DFT results

interstitial C at the Σ3 (111)[1-10] symmetric tilt grain boundary in bcc W, one C atom per 0.17 nm² of boundary, pulled along its normal at 0 K with the lateral lattice held, 30-site bicrystal 4.5 Å across at its narrowest with boundaries 14 Å apart, strain counted from the clean bicrystal's length, tension positive / DFT (r2SCAN) (remark: a rearranged structure's, as it has already given way in part) / normal stress at 15% strain: 35.8 GPa / normal stress at 18% strain: 39.9 GPa / normal stress at 21% strain: 43.4 GPa / normal stress at 24% strain: 46.1 GPa / normal stress at 25.5% strain: 47.2 GPa
N interstitial at the Σ9 [1-10](114) symmetrical tilt boundary in bcc Mo, GB doped with 1 N per 0.21 nm², tension along z (GB normal) at 0 K, εxx = εyy = 0, 36-site bicrystal, min. width 4.5 Å, inter-GB distance 14 Å, εzz referred to the undoped bicrystal length, σzz > 0 for tension / DFT (r2SCAN) / normal stress at 0% strain: -3.6 GPa / normal stress at 3% strain: 8.6 GPa / normal stress at 6% strain: 18.1 GPa / normal stress at 9% strain: 25.2 GPa / normal stress at 12% strain: 30.6 GPa / normal stress at 12.75% strain: 31.6 GPa
substitutional Se at the Σ5(310)[001] symmetric tilt grain boundary in fcc Cu, GB doped with 1 Se per 0.20 nm², tension along z (GB normal) at 0 K, εxx = εyy = 0, 40-site bicrystal, min. width 3.6 Å, inter-GB distance 12 Å, εzz referred to the undoped bicrystal length, σzz > 0 for tension / DFT (r2SCAN) / normal stress at 0% strain: -4.4 GPa / normal stress at 3% strain: 1.2 GPa / normal stress at 6% strain: 5.8 GPa / normal stress at 9% strain: 9.2 GPa / normal stress at 12% strain: 11.3 GPa / normal stress at 12.75% strain: 11.4 GPa